PET-OMAD-S (machine-learned potential) gives the (110) surface of YSc2In2N5 [I4/mmm] (4.6 Å film) a surface energy of 0.97 J/m².
r²SCAN predicts that a (100) slab of Au5Ag2Cu [I4/mmm, #139] (film thickness 10.0 Å) has a surface energy of 1.10 J/m².
r2SCAN+rVV10 predicts that a (110) slab of B2 OsAl (film thickness 10.6 Å) (remark: doubtful: it includes the strain energy of another functional's geometry) has a surface energy of 2.96 J/m².
PBEsol predicts that a (010) slab of CsNa2H2F [Immm, #71] (film thickness 6.9 Å) has a surface energy of 0.23 J/m².